Simulation summary

Formula & Space group & Method & Theoretical energy gap [eV] \\
\hline
Hg$_{2}$Mg$_{4}$SeTe$_{5}$ & Cm & DFT-HSE06 & 1.52 \\
AlInN$_{8}$Sc$_{6}$ & C2/m & PBE0 & 2.37 \\